## W occupying an interfacial Si site in the coincidence-matched Si-terminated CoSi2(111)/N-terminated WC-type TaN(0001) heterostructure, one solute atom per 0.86 nm², with TaN strained -2.2% and -2.2% to fit a 7:12 surface-cell match at 10.9° rotation
r²SCAN results
remark: not checked against measurements; an idealized interface, with no sites tried inside the TaN; a lower structure may exist; the clean interface may be only metastable; the conductor would break within itself first; the fracture surfaces are metastable
free-surface segregation energy from a substitutional site in bulk CoSi2 (negative if bound) (solute on the TaN fracture surface): -0.37 eV